DFT results

rhombohedral AlInO<sub>3</sub> in R-3c was studied in SevenNet-l3i5 (machine-learned potential), where its lowest optical phonon at the zone centre (negative if imaginary) equals -151.1 cm⁻¹.

tetragonal Zn<sub>4</sub>SnSiO<sub>8</sub> in I-4 (-1.5% (110) biaxial strain) was studied in PET-OMat-S (machine-learned potential), where its lowest optical phonon at the zone centre (negative if imaginary) equals 82.60 cm⁻¹.

GaAlP2 in R3m was studied in PBE, where its lowest optical phonon at the zone centre (negative if imaginary) equals 93.55 cm⁻¹.

trigonal Zn<sub>2</sub>PCl in P3m1 was studied in SevenNet-l3i5+D3(BJ) (machine-learned potential), where its lowest optical phonon at the zone centre (negative if imaginary) equals 59.77 cm⁻¹.

A sheet of ScSbSeTe2 (-1.2% biaxial strain in its plane) was studied in PET-OMAD-S (machine-learned potential), where its lowest optical phonon at the zone centre (negative if imaginary) equals 45.62 cm⁻¹.

trigonal ordered MgS<sub>0.5</sub>Se<sub>0.5</sub> in P3m1 was studied in PET-MAD-S 1.6 (machine-learned potential), where its lowest optical phonon at the zone centre (negative if imaginary) equals 45.94 cm⁻¹.

Within PBE, In2O3 in P-3m1 is found to have a lowest optical phonon at the zone centre (negative if imaginary) of 89.56 cm⁻¹.

A two-dimensional crystal of MoSSe (+3% in-plane biaxial strain) was studied in PBEsol, where its lowest optical phonon at the zone centre (negative if imaginary) equals 122.0 cm⁻¹.

Within PBE, hcp Ru (-0.8% (10-10) biaxial strain) is found to have a lowest optical phonon at the zone centre (negative if imaginary) of 195.9 cm⁻¹.

Within PBEsol, monoclinic TiNb<sub>2</sub>TaC<sub>4</sub> in P2/m (uniaxial strain ∥ [010]: +3.6%) is found to have a lowest optical phonon at the zone centre (negative if imaginary) of 124.2 cm⁻¹.

Within SevenNet-l3i5 (machine-learned potential), rhombohedral Co<sub>2</sub>PBr in R3m is found to have a lowest optical phonon at the zone centre (negative if imaginary) of 77.34 cm⁻¹.

Within PBEsol, trigonal ordered CdS<sub>0.5</sub>Se<sub>0.5</sub> in P3m1 (uniaxial strain ∥ [0001]: +1.5%) is found to have a lowest optical phonon at the zone centre (negative if imaginary) of 38.02 cm⁻¹.

Pt2Si3 in P63/mmc was studied in r2SCAN, where its lowest optical phonon at the zone centre (negative if imaginary) equals -26.05 cm⁻¹.

orthorhombic ordered Sn<sub>0.5</sub>Ge<sub>0.5</sub>Te in Pmn2<sub>1</sub> was studied in rVV10, where its lowest optical phonon at the zone centre (negative if imaginary) equals 15.14 cm⁻¹.

Within optB88-vdW, hcp Fe (+1.5% (0001) biaxial strain, out-of-plane dimension fixed) is found to have a lowest optical phonon at the zone centre (negative if imaginary) of 225.6 cm⁻¹.

Within SevenNet-l3i5 (machine-learned potential), TiCu in R-3m is found to have a lowest optical phonon at the zone centre (negative if imaginary) of 108.7 cm⁻¹.

tetragonal ordered Sn<sub>0.0625</sub>Ge<sub>0.0625</sub>Si<sub>0.875</sub> in P-42m was studied in PBE, where its lowest optical phonon at the zone centre (negative if imaginary) equals 85.68 cm⁻¹.

Within PBE+D3(BJ), monoclinic TiCl<sub>4</sub> in P2/c is found to have a lowest optical phonon at the zone centre (negative if imaginary) of 46.26 cm⁻¹, a mean electronic relative permittivity of 3.982 and a long-wavelength refractive index (mean over directions) of 1.995.

Within PBE, ScGaN2 in R-3m (on the lattice of ScInN2) is found to have a lowest optical phonon at the zone centre (negative if imaginary) of -241.1 cm⁻¹.

CuAu-ordered AgInSe2 in P-4m2 (+3% biaxial strain in the (110) plane, other dimensions held) was studied in PBEsol, where its lowest optical phonon at the zone centre (negative if imaginary) equals 39.55 cm⁻¹.

rhombohedral Pb<sub>2</sub>SnTiO<sub>6</sub> in R3m was studied in PBEsol, where its lowest optical phonon at the zone centre (negative if imaginary) equals -97.91 cm⁻¹.

trigonal PtS<sub>2</sub> in P-3m1 (uniaxial strain ∥ [1-100]: +1.6%) was studied in GFN1-xTB (tight binding), where its lowest optical phonon at the zone centre (negative if imaginary) equals 187.9 cm⁻¹.

rhombohedral ordered In<sub>1.5</sub>Al<sub>0.5</sub>O<sub>3</sub> in R3 was studied in PBE, where its lowest optical phonon at the zone centre (negative if imaginary) equals 127.5 cm⁻¹, its mean electronic relative permittivity equals 4.664 and its long-wavelength refractive index (mean over directions) equals 2.160.

Within PET-OMat-S (machine-learned potential), cubic Zr<sub>4</sub>Co<sub>4</sub>Sb<sub>3</sub>As in P-43m is found to have a lowest optical phonon at the zone centre (negative if imaginary) of 97.75 cm⁻¹.